WC gives the Si_{C}× defect (4-fold site) in ordered Ge₂.₅Si₂.₅C (P3m1, no. 156) (relative to the pure elements, supercell of 36 atoms) (remark: doubtful: it includes the strain energy of another functional's geometry) an E_f of -2.1 eV.
hybrid DFT (HSE06) gives the (11-20) face of MgCd₃STe₃ (R3m, no. 160) (6.7 Å thick film) a γ_surf of 0.3 J m⁻².
SevenNet-0 (machine-learned potential) predicts that Sc₃Hf₂Ti₃N₈ (C2/m, no. 12) has a transverse wave speed cT in a polycrystalline solid of 3.992 km s⁻¹ and an elastic-constant Debye temperature TD of 599.6 K.
optPBE-vdW gives the (110) face of LaTa₂Fe₃ (P4/mmm, no. 123) (8.6 Å thick film) (remark: doubtful: it includes the strain energy of another functional's geometry) a γ_surf of 1.8 J m⁻².
hybrid DFT (HSE06) predicts that the (110) face of Hf₂Pd₃Ag (P4mm, no. 99) (4.8 Å thick film) has a calculated Eg of 0.0 eV.
hybrid DFT (HSE06) predicts that the Va_{Al}× defect in PdNi₃Ga₃Al (R3, no. 146) (relative to the pure elements, supercell of 32 atoms) (remark: doubtful: it includes the strain energy of another functional's geometry) has an E_f of 3.1 eV.
HISS gives the (100) face of WRh₃ (Pmmn, no. 59) (10.8 Å thick film) a calculated Eg of 0.0 eV.
DFT-PBEsol predicts that MgHg2Zn2Te5 (I-4m2) has a heat of formation of -0.4 eV/atom.
DFT-PBEsol predicts that the (100) face of HfNbAg (P4/nmm, no. 129) (6.8 Å thick film) has a γ_surf of 2.2 J m⁻².
r2SCAN+SOC gives the Va_{W}× defect in TaW₂Mo₅ (I4/mmm, no. 139) (relative to the pure elements, supercell of 32 atoms) an E_f of 4.0 eV.
HSEsol gives the (10-10) face of BaCu₂Al (P6₃/mmc, no. 194) (11.1 Å thick film) a calculated Eg of 0.0 eV.
hybrid DFT (HSE06) predicts that Ag₂SnSTe₂ (Cmc2₁, no. 36) has a heat of formation of -0.2 eV/atom.
hybrid DFT (HSE06) predicts that the Oᵢ× defect in KTaO₃ (Pm-3m, no. 221) (relative to the pure elements, supercell of 40 atoms) (remark: doubtful: it includes the strain energy of another functional's geometry) has an E_f of 2.3 eV.
DFT-PBEsol predicts that Rb2Li4Ac2BiSb3 (Cm) has a heat of formation of -0.8 eV/atom.
DFT (LDA) predicts that Zr₃VN₄ (Pm-3m, no. 221) (remark: not the ground state) has a DOS near EF (about ±0.4 eV) of 0.499 states/eV per atom, a near-EF spin polarization of 29.29 % and a highest spin moment of any atom of 1.532 μ_B.
DFT (r2SCAN) predicts that the Va_{Ga}× defect in HfRuPdGa (I-4m2, no. 119) (32-site supercell) has an average outward relaxation of the first-neighbor shell around the defect of -0.026 angstrom and a largest displacement magnitude among host-lattice atoms of 0.161 angstrom.